## amorphous SiO2 with 4.1 F per nm², N atom (bonded to 2 C, and to Si of the surface) of intact adsorbed pyridine, coverage 0.69 per nm²
HSE06 ΔSCF on r2SCAN+rVV10 geometries results
remark: its lab check passed, but had no case like this; one small patch, and a learned potential made the glass; the surface is metastable, as it has a lower form
core-level N 1s binding energy (from the vacuum level of the adsorbate-free surface, calibrated to one measured line): 406.27 eV

## uncovered (0001) face of ruthenium, N atom (bonded to C and N, and to Ru of the surface) of intact adsorbed 1,2,4-triazole, at a coverage of 0.99/nm²
PBEsol ΔSCF on r2SCAN+rVV10 geometries results
remark: its lab check passed, but had no case like this
core-level N 1s binding energy (from the Fermi level, calibrated to one measured line): 399.02 eV

## Si(100)-2×1 surface saturated with H–Si–Si–NH<sub>2</sub> dimers, all oriented the same way within a row, surface N atom (bonded to 2 H, and to Si of the adsorbate; donating an H bond to Cl, donating an H bond to N; 1.4 Å above the adsorbate-free surface's top heavy atom) beside reacted SiH2Cl2 (split into ClH4NSi (with NH2 from the slab, with no bond to the surface) and Cl (on Si)), at a coverage of 0.85/nm²
r2SCAN ΔSCF on r2SCAN+rVV10 geometries results
remark: its lab check passed, but had no case like this; other products may be lower
core-level N 1s binding energy (from the vacuum level of the adsorbate-free surface, calibrated to one measured line): 402.71 eV

## Si0.5Ge0.5(100)-(2×1), with one H on each dimer atom, N atom (in C6H18N3Sn; bonded to 2 C and Sn; one of 3 alike) of reacted Sn(NMe2)4 (split into C6H18N3Sn (on Ge) and C2H6N (on Si)), coverage 0.82 per nm²
r2SCAN ΔSCF on r2SCAN+rVV10 geometries results
remark: its lab check passed, but had no case like this; one random arrangement of the alloy; other products may be lower
core-level N 1s binding energy (from the vacuum level of the adsorbate-free surface, calibrated to one measured line): 402.29 eV

## TiN(001)–amorphous HfO<sub>2</sub>–TiN(001) junction with O added at an areal density of 5.2 nm⁻², N atom (bonded to 6 Ti at 2.08 to 2.16 Å; 3.0 Å from the defect's centre; 2.2 Å into the electrode from the electrode's outer plane) at an N vacancy (4.3 Å into the electrode from the electrode's outer plane) in a stack
r2SCAN ΔSCF results
remark: atoms' shifts narrowly missed their lab check; one small model of the interface; the stack has a lower, rebuilt form; includes a wider rearrangement of the stack
core-level N 1s binding energy (from the Fermi level, calibrated to one measured line): 397.22 eV
core-level N 1s binding-energy shift (relative to the mean line inside the electrode without the defect): -0.07 eV

## Ge(100)-(2×1), with one H on each dimer atom, N atom (in C2H6N; bonded to 2 C, and to Ge of the surface) of the adsorbed product of the step Ge-H* + SiMe3(NMe2) → Ge-NMe2* + SiHMe3, coverage 0.78 per nm²
PBEsol ΔSCF on r2SCAN+rVV10 geometries results
remark: the product may have lower forms
core-level N 1s binding energy (from the vacuum level of the adsorbate-free surface, calibrated to one measured line): 402.59 eV

## bare TiN (100) substrate, surface N atom (bonded to 5 Ti, and to Mo of the adsorbate; level with the adsorbate-free surface's top heavy atom) beside the adsorbed product of the step MoF6 → MoF5* + F*, at a coverage of 0.86/nm²
r2SCAN ΔSCF on r2SCAN+rVV10 geometries results
remark: its lab check passed, but had no case like this; the program warned about the relaxation's electronic state; may be in another magnetic state; the product may have lower forms; may include a change of magnetic state
core-level N 1s binding energy (from the Fermi level, calibrated to one measured line): 396.55 eV
core-level N 1s binding-energy shift (relative to the substrate's own line): -0.67 eV
final-state (screening) part of the N 1s shift (relative to the substrate's own line): -0.95 eV

## bare monoclinic ZrO2(-111), N atom (bonded to 2 C and Hf) of intact adsorbed HfCp(NMe2)3, coverage 0.75 per nm²
HSE06 ΔSCF on r2SCAN+rVV10 geometries results
remark: its lab check passed, but had no case like this
core-level N 1s binding energy (from the vacuum level of the adsorbate-free surface, calibrated to one measured line): 402.49 eV

## NH<sub>2</sub>/NH-terminated β-Si<sub>3</sub>N<sub>4</sub>(0001) with 6.0 NH<sub>2</sub> nm⁻² and 6.0 NH nm⁻², surface N atom (bonded to H and Si, and to Zr of the adsorbate; accepting an H bond from N, donating an H bond to N; 0.1 Å above the adsorbate-free surface's top heavy atom) beside the adsorbed product of the step N-H* + ZrCp(NMe2)3 → N-Zr(C5H5)(NMe2)2* + HNMe2, at a coverage of 0.67/nm²
HSE06 ΔSCF on r2SCAN+rVV10 geometries results
remark: its lab check passed, but had no case like this; the product may have lower forms
core-level N 1s binding energy (from the vacuum level of the adsorbate-free surface, calibrated to one measured line): 400.25 eV
core-level N 1s binding-energy shift (relative to the substrate's own line): -0.19 eV

## bare RuAl (110) substrate, N atom (in C4H12N2Si; bonded to 2 C and Si, and to Al of the surface) of reacted SiH2(NMe2)2 (split into C4H12N2Si (on Al and Ru) and 2 × H (on Ru)), at a coverage of 1.00/nm²
PBEsol ΔSCF on r2SCAN+rVV10 geometries results
remark: its lab check passed, but had no case like this; other products may be lower
core-level N 1s binding energy (from the Fermi level, calibrated to one measured line): 398.77 eV

## pristine NiSi(010) in the Pnma setting with b as the smallest lattice parameter, N atom (bonded to 2 Si and 2 Ni of the surface) of adsorbed atomic N, at a coverage of 0.89/nm²
RPBE ΔSCF on r2SCAN+rVV10 geometries results
remark: its lab check passed, but had no case like this; the thin slab distorts; the surface is metastable, as it has a lower form
core-level N 1s binding energy (from the Fermi level, calibrated to one measured line): 396.67 eV

## pristine CoSi<sub>2</sub>(111) terminated by a complete Si–Co–Si triple layer, N atom (bonded to H, and to 3 Si of the surface) of intact adsorbed NH, at a coverage of 0.91/nm²
RPBE ΔSCF on r2SCAN+rVV10 geometries results
remark: its lab check passed, but had no case like this; a bond of the surface opens
core-level N 1s binding energy (from the Fermi level, calibrated to one measured line): 398.16 eV

## (3NH<sub>2</sub> + NH<sub>3</sub>)/AlN(0001) with one adsorbate on each top-layer Al, surface N atom (bonded to 3 H; 2.8 Å above the adsorbate-free surface's top heavy atom) beside reacted HF (split into F (on Al) and H (on N)), at a coverage of 1.00/nm²
HSE06 ΔSCF on r2SCAN+rVV10 geometries results
remark: its lab check passed, but had no case like this; the slab has an unscreened polarization field; the slab's own field lowers the top's lines by roughly 0.55 eV against the substrate's; other products may be lower
core-level N 1s binding energy (from the vacuum level of the adsorbate-free surface, calibrated to one measured line): 403.77 eV
core-level N 1s binding-energy shift (relative to the substrate's own line): 3.01 eV

## uncovered (111) face of iridium, N atom (in C4H13NSi2; bonded to H and 2 Si, and to Ir of the surface) of reacted SiMe3(NHSiMe3) (split into C4H13NSi2 (on Ir) and 2 × CH3 (on Ir)), at a coverage of 0.98/nm²
PBEsol ΔSCF on r2SCAN+rVV10 geometries results
remark: its lab check passed, but had no case like this; other products may be lower
core-level N 1s binding energy (from the Fermi level, calibrated to one measured line): 398.15 eV

## Mo(110), with half a layer of O in threefold hollows (2×1), N atom (in N2; bonded to N, and to Mo of the surface) of reacted N2O (split into N2 (on Mo) and O (on Mo)), coverage 0.89 per nm²
PBEsol ΔSCF on r2SCAN+rVV10 geometries results
remark: other products may be lower
core-level N 1s binding energy (from the Fermi level, calibrated to one measured line): 400.23 eV

## amorphous HfO<sub>2</sub> surface at a coverage of 6.7 OH per nm², N atom (bonded to N, and to Hf of the surface) of intact adsorbed N2O, at a coverage of 0.84/nm²
HSE06 ΔSCF on r2SCAN+rVV10 geometries results
remark: its lab check passed, but had no case like this; one small patch, and a learned potential made the glass; less sure, as electrons probably drifted into a level that the hole pulls down
core-level N 1s binding energy (from the vacuum level of the adsorbate-free surface, calibrated to one measured line): 407.05 eV

## pristine (0001) facet of α-phase Al<sub>2</sub>O<sub>3</sub>, N atom (in C6H16NSi; bonded to 2 C and Si, and to Al of the surface) of reacted SiH3(NiPr2) (split into C6H16NSi (on Al and O) and H (on Al)), at a coverage of 0.73/nm²
HSE06 ΔSCF on r2SCAN+rVV10 geometries results
remark: its lab check passed, but had no case like this; other products may be lower
core-level N 1s binding energy (from the vacuum level of the adsorbate-free surface, calibrated to one measured line): 404.66 eV

## bare NiAl (110) substrate, N atom (bonded to 2 C and Sn, and to Al of the surface; N-C 1.47 Å, N-Sn 2.45 Å, N-surface Al 1.98 Å; one of 2 alike) of intact adsorbed Sn(NMe2)4, at a coverage of 1.08/nm²
RPBE ΔSCF on r2SCAN+rVV10 geometries results
remark: its lab check passed, but had no case like this; partly dissociated, with a bond stretched by over 18%
core-level N 1s binding energy (from the Fermi level, calibrated to one measured line): 397.93 eV

## uncovered (110) face of tungsten, N atom (bonded to 3 C, and to W of the surface) of intact adsorbed NMe3, at a coverage of 0.88/nm²
RPBE ΔSCF on r2SCAN+rVV10 geometries results
remark: its lab check passed, but had no case like this
core-level N 1s binding energy (from the Fermi level, calibrated to one measured line): 400.36 eV

## pristine C54 TiSi<sub>2</sub>(001), N atom (bonded to 2 Si and 2 Ti of the surface) of adsorbed atomic N, at a coverage of 0.64/nm²
PBEsol ΔSCF on r2SCAN+rVV10 geometries results
remark: its lab check passed, but had no case like this; the thin slab distorts; the surface is metastable, as it has a lower form
core-level N 1s binding energy (from the Fermi level, calibrated to one measured line): 396.96 eV

## θ-TaN(0001), with a full layer of NH in the places of the next N, surface N atom (bonded to 6 Ta; 2.7 Å below the surface's top heavy atom; one of 12 alike)
PBEsol ΔSCF on r2SCAN+rVV10 geometries results
remark: its lab check passed, but had no case like this; an idealized termination; the slab is probably too thin, so it may be 0.4 eV off
core-level N 1s binding energy (from the Fermi level, calibrated to one measured line): 397.52 eV
core-level N 1s binding-energy shift (relative to the substrate's own line): -0.70 eV

## GaN(1-100)–SiO<sub>2</sub> interface structure, mean line of the regular N atoms inside the GaN in a stack
r2SCAN ΔSCF on HSE06 geometries results
remark: one small model of the interface
core-level N 1s binding energy (from the valence band maximum of GaN, calibrated to one measured line): 395.77 eV

## bare GaN (10-10) substrate, surface N atom (bonded to H and 3 Ga; level with the adsorbate-free surface's top heavy atom) beside reacted acetylacetone (enol) (split into C5H7O2 (on Ga) and H (on N)), at a coverage of 1.01/nm²
PBEsol ΔSCF on r2SCAN+rVV10 geometries results
remark: its lab check passed, but had no case like this; other products may be lower
core-level N 1s binding energy (from the vacuum level of the adsorbate-free surface, calibrated to one measured line): 403.01 eV
core-level N 1s binding-energy shift (relative to the substrate's own line): 0.93 eV

## uncovered (111) face of copper, N atom (bonded to 3 H, and to Cu of the surface) of intact adsorbed NH3, at a coverage of 1.14/nm²
PBEsol ΔSCF on r2SCAN+rVV10 geometries results
core-level N 1s binding energy (from the Fermi level, calibrated to one measured line): 399.94 eV